{"formula": "clean Si(001)-2×1", "case": "band of the scissor of GeH2 bonded to Ge and Si (mixed with the scissor of GeH2 bonded to Ge; one mode per cell) at the reacting site after the step Ge2H6(g) → Ge2H5* + H* (at neighbouring atoms of two dimers in one row (bare Si and bare Si)), 2.4 nm² cell", "xc": "r²SCAN+rVV10", "remark": "the product may have lower forms", "ν̃_harm [cm⁻¹]": 842, "harmonic frequency with H replaced by D [cm⁻¹]": 600}
{"formula": "α-quartz SiO2(0001) with 9.7 geminal silanols per nm²", "case": "band of the O-H stretch of hydrogen-bonded OH bonded to Si (the lower in wavenumber of 2 such; 7 modes per cell), simulation cell of 1.4 nm²", "xc": "rev-vdW-DF2", "remark": "such values missed their lab check in r2SCAN+rVV10", "harmonic band position averaged over modes with intensities as weights [cm⁻¹]": 3240}